First-principles data

| Crystal | Space group | System | Method | Remark | Result |
|---|---|---|---|---|---|
| wurtzite Al0.67Sc0.33N containing 2.08 at.% indium relative to total cations | - | relaxed lattice parameters and positions (zero stress), one Al31Sc16InN48 SQS, no configurational averaging | HSE06 | the same calculation in r2SCAN+rVV10 missed its lab check | piezoelectric coupling coefficient kt^2 20.9 % |
| amorphous multicomponent oxide with In, Ga and Zn cations in a mole ratio of 2:3:1 | - | O atom (bonded to 2 In and 2 Ga; to 1 In, 1 Ga and 1 Zn without the defect; 2.94 Å from the defect) at an O vacancy holding one H (charge -1; as H on metal; the missing O was bonded to 2 In, 1 Ga and 1 Zn; nearest metals In at 1.5 Å, In at 1.8 Å, In at 2.6 Å, In at 2.8 Å and Ga at 3.4 Å) | HSE06 on r2SCAN geometries | such values missed their lab check; a learned potential made the glass; metals trap two of the electrons, and in HSE06 such forms are almost never as stable as charge +1 | ¹⁷O quadrupolar coupling constant C_Q 3.85 MHz |
| (0001)-oriented β-Si3N4 with surface concentrations of 6.0 × 10¹⁴ NH2/cm² and 6.0 × 10¹⁴ NH/cm² | - | W atom (in F5H5HfN3W; bonded to N and 5 F) of the adsorbed product of the step Hf-N-H* + WF6 → Hf-N-WF5* + HF (earlier: HfCl4 binds at N-H and loses Cl as HCl, then NH3 replaces the grafted group's Cl with NH2, releasing HCl (three times)), adsorbed at an areal density of 0.67/nm² | r2SCAN on r2SCAN+rVV10 geometries | the product may have lower forms; less sure, as electrons probably drifted into a level that the hole pulls down | net Bader charge of the core-ionized tungsten atom, core-hole charge included 2.87 e; increase in the adsorbate's Bader electron population with the core hole (an overestimate of the charge transfer) 0.21 |
| the reaction C2H5* → CH3CH* + H* on Ru(0001) | - | - | RPBE//rev-vdW-DF2 | - | forward barrier Ea,fwd, referenced to the adsorbed reactant 0.28 eV |
| amorphous SiO2 | - | one NH3 molecule, at one cell's bottleneck, in a ring of 10 Si and 10 O atoms, centred 2.48 Å from the nearest atom of the undisturbed glass, closest contact H to O 2.11 Å | transition-state theory on r2SCAN+rVV10 | not checked against measurements; a learned potential made the glass; a lower path may be missing; uncertain by an order of magnitude or more; a real film may be far more permeable | log₁₀[P/(mol m⁻¹ s⁻¹ Pa⁻¹)] (that cell, dilute gas, 200 °C) -16.8; log₁₀[P/(mol m⁻¹ s⁻¹ Pa⁻¹)] (that cell, dilute gas, 400 °C) -16.3; log₁₀[P/(mol m⁻¹ s⁻¹ Pa⁻¹)] (that cell, dilute gas, 900 °C) -15.7 |
| clean NiAl(110) surface | - | surface Al atom (bonded to 6 Ni and 3 Al, and to F of the adsorbate; 0.1 Å above the adsorbate-free surface's top heavy atom) beside reacted WF6 (split into F5W (on Al and Ni) and F (on Al)), adsorbed at an areal density of 1.08/nm² | r2SCAN+rVV10 | other products may be lower | min. Al-Ni bond distance 2.45 Å; Al-Ni bond length (max) 2.62 Å; min. Al-Al bond distance 2.85 Å; longest Al-Al bond distance 2.94 Å; Al(surface)-F(adsorbate) bond distance 1.85 Å |
| bare amorphous InGaZnO4 | - | etch step HBr(g) → Br (on 2 Zn) + H (on 1 O) (HBr splitting its H-Br bond, starting over In and O), 1.16 nm² cell | RPBE//r2SCAN+rVV10 | not checked against measurements; one patch of a glass that a learned potential made | energy of reaction, separated reactants to product -1.98 eV |
| the gas-phase dissociative ionization e⁻ + SiFClBrI → SiFClI⁺ + Br + 2 e⁻ | - | - | ωB97M-V//ωB97X-D3(BJ) | not checked against measurements | reaction threshold energy from thermochemistry at 0 K 11.65 eV |
| Sr-Hf co-doped wurtzite GaN with 4.17% Sr and 4.17% Hf on the cation sites | - | zero pressure, one Ga44Sr2Hf2N48 SQS, single-domain state | LDA | not checked against measurements | stiffness coefficient C11 324 GPa; stiffness coefficient C12 137 GPa; stiffness coefficient C13 109 GPa; stiffness coefficient C33 342 GPa; stiffness coefficient C44 84 GPa |
| bare HfO2(001) (monoclinic, rearranged, 0.9 O replaced per nm², 2 Cl added per O removed) | - | reaction O(surface) + 2 HCl(g) → 2 Cl(surface) + H2O(g), periodic surface cell, 1.05 nm² in area | RPBE//r2SCAN+rVV10 | not checked against measurements | ΔEr averaged over coverage from 0 to this value -2.08 eV |
| amorphous In-Ga-Zn oxide (In:Ga:Zn = 3:1:1) | - | Zn atom (neighbours O at 1.97, 2.00 and 2.00 Å; H at 1.76 Å; nearest metal In at 3.08 Å; 1.76 Å from the defect) at an O vacancy holding two H (charge +2; as one H on metal and a hydroxyl; the missing O was bonded to 1 In and 3 Zn; nearest metals In at 2.0 Å, Zn at 2.1 Å, Zn at 2.3 Å, Zn at 2.8 Å and Zn at 3.1 Å) | HSE06 on r2SCAN geometries | such values missed their lab check; a learned potential made the glass | ⁶⁷Zn C_Q 20.2 MHz; electric field gradient asymmetry parameter 0.51 |
| an extra Cu atom in amorphous La2Si2O7 | - | charge -1, mean over cells' lowest sites | r²SCAN | this method missed its lab check; a learned potential made the glass | separation of the copper atom from its closest neighbor 2.20 Å |
| an extra Li atom in amorphous La2O3 | - | charge +1, Fermi level at mid-gap, mean over cells' lowest sites | DD-PBE0 on r2SCAN geometries | not checked against measurements; a learned potential made the glass; the glass settled further in some cells | formation energy with μ_Li set to the energy of an isolated Li atom -3.58 eV |
| c-Si | - | substitutional C dopant paired with H in an interstitial position, charge 0, spin 1/2, about C3v symmetry, nucleus: H with 1 C at 1.12 Å, part of the defect, 2.14 Å from the atom with the most spin | r2SCAN on HSE06 geometries | - | A_iso(¹H) -28.9 MHz; T(¹H) (A∥ = A_iso + 2T) 17.9 MHz; spin density integrated over the atom's Voronoi cell 0.124 electrons |
| amorphous AlN | - | one Ar atom, at one cell's lowest site, centred 2.49 Å from the nearest atom of the undisturbed glass, closest contact Ar to Al 2.58 Å | rev-vdW-DF2 on r2SCAN+rVV10 geometries | not checked against measurements; a learned potential made the glass | solution energy E_sol (gas-phase reference, negative = bound) 1.70 eV |
| anatase (TiO2) | - | Cu incorporated on the Ti sublattice, charge -2, spin 1/2, about C2v symmetry, nucleus: O with 2 Ti at 1.85 to 1.92 Å and 1 Cu at 1.98 Å, 1.98 Å from the atom with the most spin, mean of 2 alike | r2SCAN on HSE06 geometries | in a test radical the isotropic part was over 25% off the all-electron value | isotropic hyperfine interaction with the oxygen-17 nucleus -40.3 MHz; ¹⁷O anisotropic hfi parameter (A∥ − a)/2 -8.35 MHz |
| 4H-SiC | - | Al incorporated on the C sublattice, 4H polytype, hexagonal carbon site, q = +1, 2 unpaired spins | PBEsol | its small supercell probably lowers the symmetry; from a small supercell, whose images affect the defect strongly | shortest Al–Si interatomic distance 2.21 Å; Al–Si distance (2nd to 3rd nearest Si atoms) 2.25 Å; Al–Si distance (4th nearest Si atom) 2.26 Å |
| gaseous AlH2(SH)⁺ | - | doublet, cation of: dihydrido(sulfanyl)aluminium | ωB97X-D3(BJ) | - | zero-point vibrational energy (ZPVE) 0.580 eV; lowest harmonic wavenumber ν̃_min 137 cm^-1; highest harmonic frequency ω_max 2678 cm^-1 |
| the aqueous cleavage of the Si-N bond of SiF3-NH2 (a cluster model of silicon nitride) by water (helped by H3PO4) | - | 3 further explicit waters, etchant at 1 mol/L, associative path | r2SCAN-D4/SMD//B3LYP-D4 | this method missed its lab check; in ωB97M-V/SMD it lies below a neighboring minimum, so is no barrier from that side | ΔG(separated reactants → TS2) at 25 °C with 2 H transfers in TS2 5.5 kJ mol⁻¹ |
| Y5Ge3C | P63/mcm | after r2SCAN structural relaxation | HSE06 + Boltzmann transport with a constant mean free path | the same calculation in r2SCAN missed its lab check; so anisotropic that a polycrystal's value can lie far from the mean | initial slope dρ_H/dB of the ordinary Hall resistivity for B ∥ a at 295 K (negative if electron-like) 9.95 ×10⁻¹⁰ m³/C; RH (ordinary, B → 0, B ∥ c, T = 295 K, negative if electron-like) -25.5 ×10⁻¹⁰ m³/C; directional mean of the ordinary Hall coefficient for ωcτ ≪ 1 at 295 K (RH < 0 for electrons) -1.88 ×10⁻¹⁰ m³/C |
| water-induced Si–O bond scission in aqueous SiF3-OSi(OH)2F (a molecular model of SiO2) | - | 3 additional explicit water molecules, pure water, associative mechanism | B3LYP-D4/C-PCM | this method missed its lab check | ΔG(lower → upper point) at T = 25 °C using the barrier-determining pair from ωB97M-V 28.6 kJ mol⁻¹ |
| polar orthorhombic (Pca21) HfO2 with Y on 6.25% of the cation sites and Nb on 6.25% of the cation sites | - | (001) film at +2% biaxial strain, one quasi-random Hf28Y2Nb2O64 cell, single domain, axis 1 the long one and 3 along the polarization as counted from fluorite | r²SCAN | not checked against measurements | stiffness coefficient C11 170 GPa; stiffness coefficient C22 358 GPa; stiffness coefficient C33 355 GPa; stiffness coefficient C23 101 GPa; stiffness coefficient C13 40 GPa; stiffness coefficient C12 40 GPa |
| single Y atom on suspended graphene with one C vacancy and N substituted at all 3 rim sites | - | - | r2SCAN+rVV10 | this method missed its lab check | Eb at the lowest-energy site, relative to the free atom (positive = bound) 6.35 eV; relative energy of the deepest site (zero: Y atom in its bulk) -2.02 eV; energy change from an adatom on the pristine sheet to the most stable site -4.61 eV |
| Σ3 (111)[1-10] symmetric tilt grain boundary in fluorite CoSi2 | - | - | r²SCAN | may include another fault beside the boundary; a lower structure may exist | radius of the largest sphere that contains no nucleus 2.29 Å |
| β-Ta2H | C222 | r2SCAN structure, axes a < b < c | r2SCAN + Boltzmann transport with a constant mean free path | not checked against measurements | three-axis average of the transverse orbital MR at a field-mean free path product of 100 T nm 0.47 %; three-axis average of the transverse orbital MR at a field-mean free path product of 1000 T nm 18 %; orbital Δρ/ρ (B ∥ I, three-axis average, Bℓ = 100 T nm) 0.17 %; orbital Δρ/ρ (B ∥ I, three-axis average, Bℓ = 1000 T nm) 7.5 % |
| isolated neutral B–Rb diatomic system | - | lowest electronic state found, positive when Rb carries the partial positive charge | scalar-relativistic r2SCAN | - | dipole at 0.9 Å internuclear separation 3.95 D; dipole at 1 Å internuclear separation 4.67 D; dipole at 1.1 Å internuclear separation 5.37 D; dipole at 1.2 Å internuclear separation 5.98 D; dipole at 1.3 Å internuclear separation 6.48 D; dipole at 1.4 Å internuclear separation 6.80 D |
| monoclinic (P21/c) Hf0.5Zr0.5O2 with Ge on 3.12% of the cation sites and uncompensated vacancies on 1.56% of the O sites | - | stress-free, one quasi-random Zr16Hf15GeO63 cell | LDA | not checked against measurements | relative energy with respect to the ferroelectric Pca2_1 phase -31.6 meV per formula unit |
| the reaction SiN* → N* + Si* on Si-terminated C54-TiSi2(111) | - | - | r2SCAN+rVV10//rev-vdW-DF2 | not checked against measurements; the surface itself rearranges | energy change of the surface reaction, each species adsorbed on its own -0.05 eV |
| gas-phase dissociation AlCl2(dmae) → AlCl2 + dmae | - | dmae: 2-dimethylaminoethoxo | r2SCAN-D4//ωB97X-D3(BJ) | not checked against measurements | bond dissociation energy at 0 K 5.66 eV |
| gas-phase reaction e + CH2FCH2F → CH2FCH2⁺ + F + 2e with rearrangement of the fragment ion | - | parent molecule: 1,2-difluoroethane | ωB97M-V//ωB97X-D3(BJ) | - | reaction threshold energy from thermochemistry at 0 K 12.39 eV |
| the gas-phase reaction TaCl4(NHtBu) → TaCl4 + NHtBu | - | - | a collision-limit estimate on ωB97M-V//PBE0-D3(BJ) | not checked against measurements | log10 of an upper bound on the high-pressure rate constant in s⁻¹ at 200 °C -15.4; log10 of an upper bound on the high-pressure rate constant in s⁻¹ at 300 °C -9.3; log10 of an upper bound on the high-pressure rate constant in s⁻¹ at 400 °C -5.0 |
| gaseous Ti(allyl)Cl3 | - | name: (allyl)trichlorotitanium | ωB97X-D3(BJ) | - | zero-point vibrational energy (ZPVE) 2.048 eV |